Calculations on Ga2AlBP4 (Amm2) (uniaxial ε_[010] = -4.5%, ε⊥ = 0) with DFT-LDA yield a theoretical lowest direct bandgap of 0.652 eV.
Calculations on AcScF6 (R-3m) (P = 8 GPa) with GGA-PBEsol yield a lowest Γ-point phonon frequency excluding acoustic modes (imaginary reported as negative) of -116.3 1/cm, an average high-frequency dielectric constant of 2.820, a mean long-wavelength refractive index of 1.679 and a ne − no of 0.037.
With r²SCAN, we obtain for Tl2CaF4 (I4/mmm) a density ρ of 6.466 g/cc, an average nearest-neighbour interatomic distance of 2.323 angstrom, a unit cell dimension a of 4.421 angstrom, a lattice parameter c of 13.79 angstrom and an average nearest-neighbor distance at the 6-coordinate Ca site of 2.225 angstrom.
With MACE-MPA-0+D3(BJ) (machine-learned potential), we obtain for ZrTiSnS6 (Cm) a lowest Γ-point phonon frequency excluding acoustic modes (imaginary reported as negative) of -32.47 1/cm.